compound  symmetry  functional  remark  total magnetic moment per atom [μB/atom]
cubic double perovskite Ba₂CeIrO₆  -  r2SCAN+U  -  0.10
monoclinic TaOI₂  C2/m  rev-vdW-DF2  -  0.00
orthorhombic RhTaO₄  Cmmm  DFT (r2SCAN)  -  0.00
cubic Ti₃As₃Te  I4̄3m  DFT (PBEsol)  -  0.00
AgMo2(PO4)3  C2/c  r2SCAN+rVV10  -  0.00
rhombohedral Sc₅Mg₂Hf₂Ga₄B₁₆  R3̄m  DFT (PBEsol)  -  0.00
triclinic Sn₉As₆OS₂  P1  DFT (r2SCAN)  -  0.00
tetragonal perovskite TiSnO₃  -  r2SCAN+rVV10  -  0.00
triclinic MnCo₅Pt₄  P1̄  DFT (r2SCAN)  -  1.51
KZrO2  R-3m  DFT (r2SCAN)  -  0.00
TiO(OH)2  P21/c  DFT (r2SCAN)  -  0.00
tetragonal InTe₂  I4/mcm  r2SCAN+rVV10  -  0.00
tetragonal Pd₂CuGa  P4/mmm  DFT (r2SCAN)  -  0.00
orthorhombic KMoReO₇  Cmc2₁  r2SCAN+U+rVV10  -  0.00
PbTb2I2  P-3m1  r2SCAN+rVV10  4f moments left out  0.00
monoclinic Hg₃TeS₂  Cc  HSEsol  -  0.00
cubic ScCo₄Bi  F4̄3m  DFT (r2SCAN)  -  1.00
rhombohedral ErAuO₂  R3̄m  DFT (r2SCAN)  4f moments left out  0.00
tetragonal In₂GeTe  P4̄m2  r2SCAN+rVV10  -  0.00
monoclinic CoOsSiP₇  Pc  DFT (r2SCAN)  -  0.00
Ti2CdN  P63/mmc  DFT (r2SCAN)  -  0.00
monoclinic CaCu₃AlSi  P2/m  DFT (r2SCAN)  -  0.00
Ti2Pb2C  R-3m  DFT (r2SCAN)  -  0.07
Rb2PdSi5S12  P4/n  DFT (r2SCAN)  -  0.00
hexagonal Mo₃P₄  P6₃/mmc  DFT (r2SCAN)  -  0.00
triclinic Nd₃Cu₂Sc(SO₄)₄(TeO₃)₄  P1  r2SCAN+U  4f moments left out  0.00
NbSbS4  Cmm2  r2SCAN+rVV10  -  0.00
orthorhombic Cs₂HfO₃  Cmcm  r2SCAN+rVV10  -  0.00
rhombohedral Ba₄PdPt₃Si₄  R3  DFT (PBEsol)  -  0.00
orthorhombic cobalt monosilicide (CoSi)  Cmcm  DFT (r2SCAN)  -  0.00
tetragonal ScVSi  P4/nmm  DFT (r2SCAN)  the magnetic order is undecided  0.20
monoclinic Y₇Al₈ThO₂₄  Pm  DFT (r2SCAN)  -  0.00